First-principles data

Crystal, System, Theory, Remark, Result
surface reaction CCHCO(ads) → CHC(ads) + CO(ads) on CH3C-covered Ir(111) (4.8 CH3C per nm²), supercell area of 1.03 nm², harmonic transition-state theory on rev-vdW-DF2, this method missed its lab check on clean surfaces' barriers, "log10 of the forward rate constant in s⁻¹ at 200 °C 4.6; log10 of the forward rate constant in s⁻¹ at 300 °C 6.2; log10 of the forward rate constant in s⁻¹ at 400 °C 7.4; log10(k_rev/s⁻¹) at 300 °C, per site at unit coverages 4.5"
reaction Ru(acac)2(CO)2* → Ru(CH3C(O)CHC(CH2)O)(acac)(CO)2* + H* on Ru(0001) precovered with 5.0 H per nm², "1.59 nm² cell, acac: acetylacetonate", harmonic transition-state theory on rev-vdW-DF2, "this method missed its lab check on clean surfaces' barriers; the search may have missed a lower arrangement of the layer; may be too fast, as any rise to the separated fragments isn't counted", log10 of the forward rate constant in s⁻¹ at 200 °C 13.0; log10 of the forward rate constant in s⁻¹ at 300 °C 13.1; log10 of the forward rate constant in s⁻¹ at 400 °C 13.1
fragmentation of surface-bound Al(iPr-amd)(C2H5)2 into Al(C2H5)2 and iPr-amd adsorbates on the (110) face of NiAl (Al/Ni-terminated), "iPr-amd: N,N'-diisopropylacetamidinate", harmonic transition-state theory on r2SCAN+rVV10//rev-vdW-DF2, the same calculation in rev-vdW-DF2 missed its lab check on barriers; a much lower path may exist; DFT didn't follow the whole path, "log10 of the forward rate constant in s⁻¹ at 200 °C -0.9; log10 of the forward rate constant in s⁻¹ at 300 °C 0.9; log10 of the forward rate constant in s⁻¹ at 400 °C 2.3; log10(k_rev/s⁻¹) at 300 °C, per site at unit coverages -2.3; log10 γ at 300 °C, γ = reaction probability per gas-surface collision -9.5"
elementary step MoCl5* → MoCl4* + Cl* on NH-covered Mo(110) with 5.3 preadsorbed NH per nm², supercell area of 1.12 nm², harmonic transition-state theory on r2SCAN+rVV10//rev-vdW-DF2, "the same calculation in rev-vdW-DF2 missed its lab check on clean surfaces' barriers; the layer rearranges into a higher form than its reference, and a lower one may exist; an adsorbed state may be short-lived; it may split as it lands; may be too fast, as any rise to the separated fragments isn't counted; further bonds break past the saddle", log10 of the forward rate constant in s⁻¹ at 200 °C 11.8; log10 of the forward rate constant in s⁻¹ at 300 °C 11.9; log10 of the forward rate constant in s⁻¹ at 400 °C 12.0
elementary step CCHCH2CCCH2CHC* + O* → CCHCH2CCCHCHC* + OH* on Rh(211), -, harmonic transition-state theory on rev-vdW-DF2, this method missed its lab check on barriers, "log10 of the forward rate coefficient in s⁻¹ per surface site at 200 °C, for unit coverages of the reactants 4.1; log10 of the forward rate coefficient in s⁻¹ per surface site at 300 °C, for unit coverages of the reactants 5.6; log10 of the forward rate coefficient in s⁻¹ per surface site at 400 °C, for unit coverages of the reactants 6.7; log10(k_rev/s⁻¹) at 300 °C, per site at unit coverages 0.0"
"surface reaction SiH3SiH2_ads → SiH3_ads + SiH2_ads on C54 TiSi2(111), Si termination", -, harmonic transition-state theory on optB88-vdW//rev-vdW-DF2, the same calculation in rev-vdW-DF2 missed its lab check on barriers, "log10 of the forward rate constant in s⁻¹ at 200 °C 9.9; log10 of the forward rate constant in s⁻¹ at 300 °C 10.4; log10 of the forward rate constant in s⁻¹ at 400 °C 10.7; log10(k_rev/s⁻¹) at 300 °C, per site at unit coverages 9.8"
CH3NC(CH2)NCH3* → CH3NC(CH2)NCH2* + H* on the Si-terminated NiSi2(111) surface, -, harmonic transition-state theory on rev-vdW-DF2, "this method missed its lab check on barriers; the barrier may be too low, as DFT didn't follow the whole path", "log10 of the forward rate constant in s⁻¹ at 200 °C 2.2; log10 of the forward rate constant in s⁻¹ at 300 °C 4.1; log10 of the forward rate constant in s⁻¹ at 400 °C 5.5; log10(k_rev/s⁻¹) at 300 °C, per site at unit coverages 6.6"
Hf(HBr)(NH)(ads) → Hf(NH)(ads) + HBr(ads) on mixed-terminated (Hf/N) HfN(100), -, harmonic transition-state theory on r2SCAN+rVV10//rev-vdW-DF2, "the same calculation in rev-vdW-DF2 missed its lab check on barriers; the program warned about an electronic state; a pose with a barely broken bond is lower; a lower path, on which other bonds change too, may exist; a reactant or product has no intact minimum", log10 of the forward rate constant in s⁻¹ at 200 °C 5.6; log10 of the forward rate constant in s⁻¹ at 300 °C 6.8; log10 of the forward rate constant in s⁻¹ at 400 °C 7.6
the reaction Ir(CO)3* + AlH3Cl* → IrH(CO)3* + AlH2Cl* on Al/Ir-terminated IrAl(110), -, harmonic transition-state theory on optB88-vdW//rev-vdW-DF2, the same calculation in rev-vdW-DF2 missed its lab check on barriers; a bond is so stretched that an adsorbate may be little more than its pieces, "log10 of the forward rate coefficient in s⁻¹ per surface site at 200 °C, for unit coverages of the reactants 4.6; log10 of the forward rate coefficient in s⁻¹ per surface site at 300 °C, for unit coverages of the reactants 6.1; log10 of the forward rate coefficient in s⁻¹ per surface site at 400 °C, for unit coverages of the reactants 7.1; log10(k_rev/s⁻¹) at 300 °C, per site at unit coverages 5.5"
reaction Ni(acac)* → Ni(CH3C(O)CHC(CH2)O)* + H* on Ni/Si-terminated NiSi(010) (axes b < a < c), acac: acetylacetonate, harmonic transition-state theory on r2SCAN+rVV10//rev-vdW-DF2, the same calculation in rev-vdW-DF2 missed its lab check on barriers, "log10 of the forward rate constant in s⁻¹ at 200 °C 5.6; log10 of the forward rate constant in s⁻¹ at 300 °C 7.1; log10 of the forward rate constant in s⁻¹ at 400 °C 8.1; log10(k_rev/s⁻¹) at 300 °C, per site at unit coverages -0.1"
the reaction AlH2(Cp)* → AlH2* + (Cp)* on Al-terminated RuAl(100), -, harmonic transition-state theory on rev-vdW-DF2, this method missed its lab check on barriers, "log10 of the forward rate constant in s⁻¹ at 200 °C 5.7; log10 of the forward rate constant in s⁻¹ at 300 °C 6.9; log10 of the forward rate constant in s⁻¹ at 400 °C 7.8; log10(k_rev/s⁻¹) at 300 °C, per site at unit coverages 7.4; log10 γ at 300 °C, γ = reaction probability per gas-surface collision 0.0"
SiHBr2* → SiHBr* + Br* on the Si-terminated TaSi2(10-12) surface, -, harmonic transition-state theory on optB88-vdW//rev-vdW-DF2, the same calculation in rev-vdW-DF2 missed its lab check on barriers; no saddle was found on the path, log10 of the forward rate constant in s⁻¹ at 200 °C 11.6; log10 of the forward rate constant in s⁻¹ at 300 °C 12.0; log10 of the forward rate constant in s⁻¹ at 400 °C 12.3